Crystal  Case  Functional  Remark  ⁷¹Ga C_Q [MHz]  Quadrupolar asymmetry
InGaZnO4 in a low-density amorphous state at 4.75 g/cm³  Ga atom (bonded to 4 O at 1.77 to 1.88 Å), sample 7, generated by quenching, no defect introduced  r2SCAN meta-GGA  such values missed their lab check; a learned potential made the glass  -22.4  0.87